[BEEF-vdW on rev-vdW-DF2 geometries] bare monoclinic HfO2(-111), ordered monolayer of the sulfonic acid C12H26O3S (R-SO3H → RSO3* + H*, R = dodecyl, H* on a surface anion), 4.58 molecules per nm², 2 per cell (remark: this kind of calculation missed its lab check; such changes were mostly too negative): coating-induced work function change Δφ from the vacuum level shift under flat-band conditions = -0.58 eV